Calculated properties

cubic LiRbSeO₄ (F4̄3m, cubic) by DFT (PBEsol) => volume 19.0 Å³ per atom
rhombohedral GaZnAsS (R3m, rhombohedral), (0001) plane strained biaxially by +1.5% by DFT (r2SCAN) => volume 21.7 Å³ per atom
monoclinic GaCsSe₂ (C2/c, monoclinic), at p = 2 GPa by DFT (PBEsol) (remark: without LO-TO splitting) => highest zone-center phonon frequency 291 cm⁻¹
tetragonal AgRh₂Y₃ (P4/mmm, tetragonal), (001) plane strained biaxially by +0.75% by DFT (r2SCAN) (remark: without LO-TO splitting) => highest zone-center phonon frequency 193 cm⁻¹
Li2RaGeSe4 (I-42m) by r2SCAN+D3(BJ)-ATM => hole mass (harmonic mean over directions) 0.823 m_e
cubic MgCaK₂F₆ (Fm3̄m, cubic) by DFT (PBEsol) (remark: doubtful) => hole mass (harmonic mean over directions) 3.196 m_e
NbPt (P4/mmm) by DFT (PBEsol) => elastic constant C13 186.5 GPa, elastic constant C33 435.7 GPa, elastic constant C44 168.8 GPa, Drude plasma energy (mean over directions) 6.695 eV, Drude plasma energy (in the basal plane) 6.859 eV, Drude plasma energy (along c) 6.353 eV
hexagonal Ru₃Nb (P6₃/mmc, hexagonal), constrained to the VRu₃ lattice by DFT (r2SCAN) => lowest optical phonon at the zone centre (negative if imaginary) 49.78 cm⁻¹
orthorhombic NiMg₂O₃ (Immm, orthorhombic), ε = -1.5% along [100], all other strain components zero by OFR2 => net magnetic moment 0.00 μB per atom
tetragonal Al₂TiW₅ (P4̄m2, tetragonal) by optB88-vdW => formation energy -0.13 eV per atom
tetragonal ZnCuBa₂O₄ (P4/mmm, tetragonal) by DFT (PBEsol) (remark: without LO-TO splitting) => highest zone-center phonon frequency 758 cm⁻¹
monoclinic GaAl₃S₂Se₄ (Cm, monoclinic) by hybrid DFT (HSE06) (remark: doubtful: it includes the strain energy of another functional's geometry) => energy of mixing from Ga2SSe2 and Al2SSe2 in the I41md structure 1.281 meV/atom
Co2Al2PbSi (Imma) by MACE-MPA-0 (machine-learned potential) => formation energy -0.13 eV per atom
monoclinic BiSbSTe₂ (Cm, monoclinic), uniaxially strained by -1% along [010] by PET-OMAD-S+D3(BJ) (machine-learned potential) => volume 27.9 Å³ per atom
cubic PtBa₄ (Pm3̄m, cubic) by hybrid DFT (HSE06) => density of states within about 0.2 eV of the Fermi level 0.682 states/eV per atom, shear modulus (Hill average) 10.36 GPa, Young's modulus (Hill average) 25.83 GPa, elastic constant C11 31.04 GPa, elastic constant C12 9.96 GPa, elastic constant C44 10.24 GPa
MnRhCoSi (F-43m) by DFT (LDA) => density of states within about 0.2 eV of the Fermi level 0.385 states/eV per atom, mean Fermi velocity 4.545 10⁵ m/s, spin polarisation near the Fermi level 36.92 %, largest spin moment on one atom 3.156 μB
GaAl5N5P (P3m1), +2% biaxial strain in the (0001) plane by MACE-MPA-0 (machine-learned potential) => volume 12.3 Å³ per atom
trigonal WPtCaO₆ (P312, trigonal) by PET-OMat-S (machine-learned potential) => elastic constant C44 40.49 GPa, Poisson's ratio (Hill average) 0.307, longitudinal speed of sound in a polycrystal 4.695 km/s, transverse speed of sound in a polycrystal 2.478 km/s, elastic Debye temperature 346.0 K
tetragonal IrFeSi₂ (P4/mmm, tetragonal) by WC => density of states within about 0.2 eV of the Fermi level 0.420 states/eV per atom, mean Fermi velocity 5.372 10⁵ m/s
B2CSe (I-42d) by DFT (PBEsol) => computed smallest direct gap 0.571 eV
tetragonal Zn₂La₃Ba (P4mm, tetragonal) by DFT (PBEsol) (remark: doubtful) => density of states within about 0.2 eV of the Fermi level 0.996 states/eV per atom
rhombohedral AlInTe₃ (R32, rhombohedral) by PET-OMAD-S (machine-learned potential) => formation energy -0.26 eV per atom
V6B3C (Amm2) by HSE12 => computed band gap 0.00 eV
rhombohedral ScLuSe₂ (R3m, rhombohedral) by HISS => volume 21.2 Å³ per atom